Se₃S₂ (Cc) by r2SCAN+rVV10 -> bulk modulus 7 GPa
Sn₆Te₃Se₂S (C2/m) by r2SCAN+rVV10 -> bulk modulus 52 GPa
TiAsS₄ (P2/m) by r2SCAN+rVV10 -> bulk modulus 39 GPa
BaIn₂Sb₂ (P6₃/mmc) by r2SCAN+rVV10 -> bulk modulus 40 GPa